Simulation summary

CuIn2AsSe2 (I-4m2), -1.5% (001) biaxial strain by BEEF-vdW -> energy relative to the unstrained cell 2.392 meV/atom, mean in-plane stress, positive in tension -0.920 GPa